First-principles data

Formula  Symmetry  Theory  Lowest zone-center optical phonon frequency (negative if imaginary) [cm-1]
MgCu2SnSe4  I-4  PBEsol  56.10
Zr2Pt2Se7Te  P3m1  r²SCAN+D3(BJ)  19.19